First-principles data

formula, space group, system, method, result, expt.
LaRuAsO, P4/nmm, -, PBEsol+U+SOC, electronic density of states near the Fermi level (within about 0.2 eV) 0.269 states/eV per atom, -
Mg2Sc2Si2O, I4/mmm, -, r²SCAN, electronic density of states near the Fermi level (within about 0.2 eV) 0.105 states/eV per atom, -
zinc tin lead antimonide Zn2SnPbSb4, I-4, at 1.5 GPa, PBEsol, electronic density of states near the Fermi level (within about 0.2 eV) 0.085 states/eV per atom, -
copper oxide CuO, P42/mmc, "uniaxial [100] strain of -2.4%, laterally clamped", r²SCAN, electronic density of states near the Fermi level (within about 0.2 eV) 0.557 states/eV per atom; mean Fermi speed 2.941 10⁵ m/s; E_strain 4.612 meV per atom; uniaxial normal stress (compression negative) -5.820 GPa, -
vanadium silicide VSi2, Fm-3m, -, PBEsol, "electronic density of states near the Fermi level (within about 0.2 eV) 1.106 states/eV per atom; mean Fermi speed 3.382 10⁵ m/s; Drude ħω_p (rms average over x, y and z) 5.553 eV; product of resistivity and electron mean free path, averaged over directions 7.437 10⁻¹⁶ Ω m²; ΔE (vs. P6422 phase) 780.3 meV per atom", VSi2 (P6222): plasma energy 2.75 eV (optical)
barium platinum arsenide BaPt2As, I-42d, at 1.5 GPa, HSE06, electronic density of states near the Fermi level (within about 0.2 eV) 0.198 states/eV per atom, -
Y-Ni-Ga compound YNiGa2, R-3m, -, HSE12, electronic density of states near the Fermi level (within about 0.2 eV) 0.355 states/eV per atom; mean Fermi speed 6.429 10⁵ m/s, -
hexagonal YSi2, -, "[0001], [1-100] shear strain component = +3.6%", PBEsol, electronic density of states near the Fermi level (within about 0.2 eV) 0.574 states/eV per atom; mean Fermi speed 6.979 10⁵ m/s; E_strain 3.653 meV per atom; shear stress component 1.841 GPa, -
W-Ir-Ag compound W2IrAg, Pmmm, -, optB88-vdW, electronic density of states near the Fermi level (within about 0.2 eV) 0.581 states/eV per atom; mean Fermi speed 4.447 10⁵ m/s, -
gallium oxide GaO, F-43m, -, PBEsol+D3, electronic density of states near the Fermi level (within about 0.2 eV) 0.365 states/eV per atom; mean Fermi speed 6.205 10⁵ m/s; ΔE (vs. Immm phase) 500.4 meV per atom, -
Hf-Sc-Cu compound HfScCu, I4mm, in the HfTiCu lattice, AM05+SOC, electronic density of states near the Fermi level (within about 0.2 eV) 1.247 states/eV per atom; mean Fermi speed 2.252 10⁵ m/s, -
Ti4GaN2S, P-6m2, in the Ti4GaC2S lattice, AM05, electronic density of states near the Fermi level (within about 0.2 eV) 0.522 states/eV per atom, -